rev-vdW-DF2 run on elementary step NHN* + * → NH* + N* on Rh(100) finished: TS bond distance of the cleaving N–N bond = 1.96 Å, ν_imag of the transition state (magnitude, slab frozen) = 473 cm⁻¹, net Bader charge of the adsorbate at the transition state = -0.87 e, ZPE correction to Ea,fwd = -0.07 eV
HSE06-D3(BJ)//r²SCAN+rVV10 run on Ge(110) with a single hydrogen atom chemisorbed on each first-layer germanium atom, etch step (*Ge)(*GeH)GeF2 + H2O(g) → (*Ge)GeF2(OH) + *GeH2 (H2O breaking the Ge-Ge chain bond; once the site has reacted with 1 HF), 1.36 nm² slab model (remark: its k-points omit Γ, so the gap may be too wide) finished: computed HOMO–LUMO gap of the thin slab before the step, including surface states = 2.41 eV, highest occupied level of the slab relative to the vacuum level before reaction = -5.42 eV, E_LUMO − E_vac of the slab before reaction = -3.01 eV, computed HOMO–LUMO gap of the thin slab at the transition state, including surface states = 1.88 eV, computed HOMO–LUMO gap of the thin slab with the reaction products adsorbed, including surface states = 2.22 eV
HSE06 ΔSCF on r²SCAN+rVV10 geometries run on hydroxyl-covered α-Al2O3(0001) bearing 5.1 bridging and 5.1 terminal OH per nm², C atom (in C9H24HfN3; bonded to 3 H and C; one of 3 alike) of the adsorbed product of the step O-H* + Hf(NEtMe)4 → O-Hf(NEtMe)3* + HNEtMe, θ = 0.73 nm⁻² (remark: its lab check passed, but had no case like this; the product may have lower forms) finished: C 1s BE (vs. E_vac of the adsorbate-free surface, one-point calibration to experiment) = 289.71 eV
r²SCAN-D4//ωB97X-D3(BJ) run on gaseous Rh(NH2)3F3 (remark: spin-contaminated) finished: energy of the quartet relative to the doublet = 14.7 kJ/mol
LAK on r²SCAN geometries run on GaSb (F-43m) with Sn on 6.25% of the Ga sites (1.1×10²¹ cm⁻³), periodic array of neutral dopants, at the undoped r2SCAN+rVV10 lattice, no spin-orbit coupling (remark: not checked against measurements) finished: number of conduction electrons per impurity atom = 1
r²SCAN+rVV10 run on Si(110) with a single hydrogen atom chemisorbed on each first-layer silicon atom, etch step F(g) → F (on the site's neighbour Si), with the surface's Si-Si (the named bond) parted (the first reaction of F• near the Si-Si chain bond of (*Si)(*SiH)SiF2; once the site has reacted with 1 HF), 1.25 nm² slab model finished: length of the new silicon–fluorine bond in the reaction product = 1.64 Å
DD-PBE0 on r²SCAN+rVV10 geometries run on La/V co-substituted anatase TiO2 with 1 La and 1 V on the Ti sublattice per 16 f.u., most favorable arrangement found, P1 symmetry, no external stress (remark: not checked against measurements) finished: computed bandgap = 3.35 eV
r²SCAN-D4/SMD//B3LYP-D4 run on the aqueous reaction HOOCCOOH + Ge(OH)3(OSiH3) → Ge(OH)3(OC(O)(C(O)(OH))) + SiH3(OH), undissociated molecules at 1 mol/L in pure water, no explicit solvent (remark: checked against only a few measurements) finished: free-energy change ΔG from reactants to products at 25 °C = 9.8 kJ mol⁻¹
ωB97X-D3(BJ) run on reactant complex of the gas-phase protolysis Ir(CH2CHCHCH2)Cp + HCl → Ir(CH2CHCHCH2)Cl + CpH, multiplicity: singlet finished: H–C distance (bond formed in the reaction) = 2.72 Å, H-C MBO (bond formed on reaction) = 0.00
rev-vdW-DF2 run on CHCHCHCHCCH* → CHCCHCHCHC* + H* on N/Ti-terminated TiN(100) (remark: this method missed its lab check) finished: forward barrier Ea,fwd, referenced to the adsorbed reactant = 1.11 eV
PBEsol on HSE06 geometries run on anatase titania, Mn dopant on a Ti site, charge +1, spin 2, about Cs symmetry, nucleus: Ti with 6 O at 1.91 to 1.99 Å, 3.0 Å from the atom with the most spin (remark: not checked against measurements; a lower, rearranged state exists; a state with opposed spins is lower; the ground state is unsure; not a gapped ground state in this method) finished: ⁴⁷Ti quadrupolar coupling constant = -5.40 MHz
r²SCAN on r²SCAN+rVV10 geometries run on vacuum-separated HfO2 (001) slab containing 6 cation layers and constructed from the monoclinic structure (space group P21/c), 2 × 1 lateral supercell, no passivation, Ca_Hf ×1 and V_O ×1 per 53 Å² cell, dopants in the outermost cation plane (remark: not checked against measurements) finished: solution energy per Ca, taking up rock-salt CaO and giving off monoclinic HfO2 = -0.849 eV per Ca, change in vacuum-level discontinuity on dopant incorporation (surface near the dopants minus remote surface) = -0.92 eV
PBEsol ΔSCF on r²SCAN+rVV10 geometries run on CoSi2(111) (bare, Si-Co-Si termination), surface Si atom (bonded to 3 Co and 2 Si, and to Cl of the adsorbate; level with the adsorbate-free surface's top heavy atom; one of 2 alike) beside intact adsorbed GaCl3, θ = 0.91 nm⁻² (remark: its lab check passed, but had no case like this; partly dissociated, with a bond stretched by over 18%; at best metastable, as a reacted form is lower) finished: Si 2p3/2 core-level binding energy (CLBE, Fermi-level reference, aligned to one measured peak) = 99.85 eV, Si 2p3/2 CLS relative to the substrate component = 0.27 eV
ωB97X-D3(BJ) run on the product complex of the gas-phase ligand exchange TaCl5 + In(CH3)3 → Ta(CH3)Cl4 + In(CH3)2Cl, singlet finished: Ta-Cl internuclear distance for the bond broken in going from reactants to products = 2.59 Å, MBO of the Ta–Cl bond that breaks in the reaction = 0.54, In-C internuclear distance for the bond broken in going from reactants to products = 5.38 Å, MBO of the In–C bond that breaks in the reaction = 0.00, Ta–C distance (bond formed in the reaction) = 2.14 Å, Ta-C MBO (bond formed on reaction) = 1.13
LAK on r²SCAN geometries run on amorphous InGaZnO_x (In/Ga/Zn molar ratio 2/1/1), O atom (bonded to 2 In and 1 Ga at 1.88 to 2.25 Å), quenched structure 8, no defects (remark: such values missed their lab check; a learned potential made the glass) finished: ¹⁷O quadrupolar coupling constant C_Q = 3.06 MHz
r²SCAN run on β-gallia, Re dopant on a Ga site, Ga site with 4 O ligands, mean bond length 1.84 Å, net spin moment 0 μB when the charge is +4 and 1 μB when it is +3, metastable geometry at charge +3 (remark: this method missed its lab check) finished: (+3/+4) defect level above the top of the valence band = 0.26 eV, (+3/+4) defect level below the bottom of the conduction band = 2.76 eV
RPBE//rev-vdW-DF2 run on the reaction HCl* → Cl* + H* on Ni-terminated δ-Ni2Si(100) (axes b < a < c) precovered with 5.7 Cl per nm², 1.05 nm² cell (remark: any barrier to entering the layer is left out) finished: apparent activation barrier, referenced to the gas-phase reactant = 0.13 eV
PBEsol on rescaled r²SCAN geometries run on purple gold (AuAl2) [Fm-3m], Ar interstitial defect, another low-energy configuration, substitutional Ar on the Al sublattice with the ejected Al left off-lattice, Ar with 4 Au and 7 Al neighbors and 0.39 Å from the closest Al site of the perfect crystal (remark: not checked against measurements) finished: relative energy E_rel with respect to the site most favoured by r2SCAN (Ar with 8 Al and 6 Au neighbours, no zero-point correction) = 0.45 eV
r²SCAN+rVV10 run on Al(111) (clean), band of the C-H stretch of CH bonded to two C and Ru (5 modes per cell) at the reacting site after the step RuCp2 → Ru(C5H5)* + C5H5*, A_cell = 1.1 nm² (remark: the product may have lower forms) finished: mean length of the bonds involved in the stretch = 1.081 Å, Cartesian IFC between the bonded atoms in the bond direction = 33.8 eV/Å²
ωB97M-V/SMD//B3LYP-D4 run on second intermediate state on the reaction path for Si–Ge bond rupture by HF in water-solvated SiH2(GeH3)-GeH3 (cluster model for SiGe), 6 further explicit waters, etchant at 1 mol/L, associative path; at this point: with the bond broken and a new group on the center finished: Wiberg bond index (WBI) for the Si-Ge bond to the departing group = 0.08, q_IAO(central Si) = 0.86 e, IAO atomic charge on the departing Ge atom = -0.28 e, Wiberg index of the Si–F bond just formed = 0.52
transition-state theory with Eckart tunneling on ωB97M-V//ωB97X-D3(BJ) run on gas-phase protolysis Ru(C2H5)Cp(CO)2 + CH3CH2OH → Ru(CH3CH2O)Cp(CO)2 + C2H6 (remark: this method missed its lab check on rates) finished: decadic logarithm of the reaction rate constant in cm³ per molecule per second at 100 °C in the high-pressure limit = -44.3, decadic logarithm of the reaction rate constant in cm³ per molecule per second at 200 °C in the high-pressure limit = -38.2, decadic logarithm of the reaction rate constant in cm³ per molecule per second at 300 °C in the high-pressure limit = -34.2, decadic logarithm of the reaction rate constant in cm³ per molecule per second at 400 °C in the high-pressure limit = -31.4
optB88-vdW//rev-vdW-DF2 run on Co(CO)4* → Co(CO)3* + CO* over CoSi(100) terminated by Co and Si, CH3 precoverage 5.1 nm⁻², lateral cell area: 1.17 nm² (remark: the same calculation in rev-vdW-DF2 missed its lab check on clean surfaces' barriers; the barrier may be too low, as DFT didn't follow the whole path; no saddle was found on the path; the clean surface's value is doubtful) finished: ΔE_max of the proposed path (covered − clean surface, gas-phase reference) = 0.42 eV
r²SCAN run on Pd-Al compound Pd2Al3 [P-3m1], freestanding 3 nm (10-10) film, atomic layers: 25, termination: Al on both faces (remark: this method missed its lab check on elements' work functions) finished: work function = 4.06 eV
HSE06 ΔSCF on r²SCAN+rVV10 geometries run on clean GaAs(110) surface, F atom (bonded to As of the surface) of reacted ClF3 (split into Cl (on As), F (on As) and 2 × F (on Ga)), θ = 0.74 nm⁻² (remark: its lab check passed, but had no case like this; other products may be lower) finished: F 1s BE (vs. E_vac of the adsorbate-free surface, one-point calibration to experiment) = 689.04 eV
r²SCAN+rVV10 run on isolated GeO2(100) slab of 2 cation planes built from the α-PbO2-like Pbcn phase, Miller indices referred to a 4.3 × 5.3 × 4.8 Å cell, clean surface (remark: not checked against measurements; the film left that phase as it relaxed, and what it became depends on the search; the k-mesh can miss a band edge) finished: E_vac − E_VBM averaged over both surfaces = 8.48 eV, EA (average of both surfaces) = 5.74 eV, computed bandgap (counting any surface states) = 2.74 eV
r²SCAN run on S diffusion along the Σ3 (112)[1-10] symmetric tilt grain boundary in bcc Mo (remark: this method missed its lab check) finished: energy of substitutional S above the most favourable S configuration there = 0.00 eV, energy of interstitial or interstitialcy S above the most favourable S configuration there = 0.93 eV
ωB97X-D3(BJ) run on gas-phase conversion of ZrCl4 to Zr(SiCl3)Cl3 via silylation by Si2Cl6 with release of SiCl4 (remark: an atom bridges the metal and another atom in the product) finished: Zr-Si distance (new bond, first product) = 2.64 Å, Zr–Si Mayer bond order in the first product (new bond) = 0.79, Hirshfeld charge q(Zr) in the first product = 0.50 e
r²SCAN+rVV10 run on a shorted capacitor of wurtzite Al0.67Sc0.33N (0001) between Mo(110) electrodes, 8 cation planes thick, ordered alloy with zigzag chains of the rarer cation, bcc Mo strained to fit the film, abrupt single-domain model, with Al in place of the metal of the electrode's first plane at its top interface, polarized toward the top interface, planes counted from the interface that the polarization points away from (remark: not checked against measurements; an electrode reconstructed) finished: mean net Bader charge on the cations of cation layer 1 = 2.18 e, mean net Bader charge on the cations of cation layer 2 = 2.22 e, mean net Bader charge on the cations of cation layer 3 = 2.22 e, mean net Bader charge on the cations of cation layer 4 = 2.22 e, mean net Bader charge on the cations of cation layer 5 = 2.22 e, mean net Bader charge on the cations of cation layer 6 = 2.22 e
r²SCAN with semicore states run on amorphous In-Ga-Zn oxide (In:Ga:Zn = 5:1:3), In atom (bonded to 6 O at 2.14 to 2.29 Å), defect-free, quenched sample 6 (remark: such values missed their lab check, which had only other elements; a learned potential made the glass) finished: indium-115 quadrupolar coupling C_Q = -147 MHz
r²SCAN run on O diffusion along the Σ19 (331)[1-10] symmetric tilt grain boundary in fcc Cu (remark: this method missed its lab check) finished: migration activation energy Em of the O interstitial along [1-10] = 0.16 eV, migration activation energy Em of the O interstitial along [11-6] = 1.21 eV
ωB97M-V/C-PCM//B3LYP-D4 run on the aqueous cleavage of the Si-P bond of SiH2(OH)-PH2 (a cluster model of phosphorus-doped silicon) by F⁻ with NH4⁺, 3 further explicit waters, etchant at 1 mol/L, its parts already together, associative path (remark: this method missed its lab check; the change with temperature is unreliable) finished: base-10 logarithm of the per-bond Eyring rate in s⁻¹ at 80 °C and a pre-associated etchant concentration of 1 mol L⁻¹ = 5.6
r²SCAN+rVV10 run on tetragonal (P42/nmc) ZrO2 co-doped with 6.25 at.% Ge and 6.25 at.% Ce (cation basis), zero stress, one Zr28Ge2Ce2O64 special quasirandom structure (SQS) (remark: this method missed its lab check) finished: E − E_Pca2_1 = -57.4 meV per formula unit